First-principles data

Mn-Ir compound MnIr2 (space group Cm, No. 8), (100) slab, outermost layer Mn, subsurface Ir / r2SCAN / WF 4.4 eV
tantalum rhodium antimonide Ta4Rh5Sb5 (space group I-4, No. 82), (312) slab, outermost layer Rh, subsurface Ta4Rh3Sb4 / r2SCAN / WF 4.4 eV